Compound & Space group & System & Method & Remark & Result \\
\hline
an extra Zn atom in amorphous MgAl2O4 & - & Fermi level at mid-gap & r2SCAN+rVV10 on r2SCAN geometries & not checked against measurements; a learned potential made the glass & energetically favoured charge state 2 e \\
Si & Fd-3m & interstitial B at the Frank partial of interstitial type, Burgers vector 1/3⟨111⟩, line along ⟨110⟩, fault plane (111), core structure: 5/7 ring, with every atom fourfold, one defect per 15.4 Å of line & HSE06 on r2SCAN geometries & not checked against measurements & most stable charge state at the dislocation core with the Fermi level at mid-gap -1 e; most stable charge state in the bulk with the Fermi level at mid-gap 1 e; (+1/-1) transition level above the bulk valence band maximum for the defect at the dislocation core 0.43 eV; charge transition level ε(+1/-1) in the bulk, relative to the VBM 0.89 eV \\
added magnesium atom in amorphous SiO2 of normal density made by bond switching & - & ε_F = E_g/2, referenced to the VBM & PBEsol on r2SCAN geometries & not checked against measurements; the glass is a bond-switching model & energetically favoured charge state 2 e \\
an extra Cd atom in amorphous SiO2 & - & Fermi level at mid-gap & DD-PBE0 on r2SCAN geometries & not checked against measurements; a learned potential made the glass; no lower charge was tried & energetically favoured charge state 0.00 e \\
magnesium interstitial in amorphous MgSiO3 & - & ε_F = E_g/2, referenced to the VBM & r²SCAN & not checked against measurements; a learned potential made the glass & energetically favoured charge state 2 e \\
added Na atom in a-SiN:H (H content 20 at.%) & - & ε_F = E_g/2, referenced to the VBM & DD-PBE0 on r2SCAN geometries & not checked against measurements; the glass is a bond-switching model; the guest binds to a flaw of the glass in some cells & energetically favoured charge state 1 e \\
extra Li atom in OSG (SiCOH) with a methyl group on every Si & - & ε_F = E_g/2, referenced to the VBM & PBEsol on r2SCAN geometries & not checked against measurements; the glass is a bond-switching model & energetically favoured charge state 1 e \\
sodium interstitial in amorphous GeO2 & - & ε_F = E_g/2, referenced to the VBM & DD-PBE0 on r2SCAN geometries & not checked against measurements; a learned potential made the glass & energetically favoured charge state 1 e \\
an extra Zn atom in amorphous SiOₓ with x = 1.5 & - & Fermi level at mid-gap & PBEsol on r2SCAN geometries & not checked against measurements; the glass is a bond-switching model; no lower charge was tried & energetically favoured charge state 0.00 e \\
an extra Mo atom in amorphous SiO2 with one OH group to six Si & - & Fermi level at mid-gap & r²SCAN & not checked against measurements; the glass is a bond-switching model; no lower charge was tried & energetically favoured charge state 0.00 e \\
SiC & P63mc & Si vacancy at the C core of the basal 30° Shockley partial, 4H polytype, Burgers vector 1/3⟨1-100⟩, line along ⟨11-20⟩, glide plane (0001), core structure: glide set, with its core atoms paired along the line, one defect per 12.3 Å of line & HSE06 on r2SCAN geometries & not checked against measurements; a neighbour fills the vacancy at the core or in the bulk & most stable charge state at the dislocation core with the Fermi level at mid-gap 0.00 e; most stable charge state in the bulk with the Fermi level at mid-gap 1 e; (+1/0) transition level above the bulk valence band maximum for the defect at the dislocation core 1.36 eV; (0/-1) transition level above the bulk valence band maximum for the defect at the dislocation core 2.06 eV; charge transition level ε(+2/+1) in the bulk, relative to the VBM 1.31 eV; charge transition level ε(+1/-1) in the bulk, relative to the VBM 2.05 eV \\
additional Tl atom in organosilicate glass (SiCOH) with a 25% fraction of CH2 bridging groups & - & ε_F = E_g/2, referenced to the VBM & PBEsol on r2SCAN geometries & not checked against measurements; the glass is a bond-switching model & energetically favoured charge state 1 e \\